First-principles data

HSE06 predicts that tetragonal intermetallic W8Pd (I4/mmm, no. 139) has an atomic volume of 15.8 A^3/atom.

r²SCAN predicts that GaAlB2As4 (Amm2) has a lowest zone-centre optic mode frequency (negative when imaginary) of 82.91 cm^-1, a lattice thermal conductivity (κ_xx + κ_yy + κ_zz)/3 at 300 K of 53.24 W/(m·K) and an average κ_L at 300 K (isotopically pure) of 55.22 W/(m·K).